Computed values

Formula & Theory & Minimum interfacial distance [Å] & Interface dipole [eV] \\
\hline
Pnma NiSi(111) on Immm Rb2PtS2(011) & r²SCAN+rVV10 & 2.23 & 2.90 \\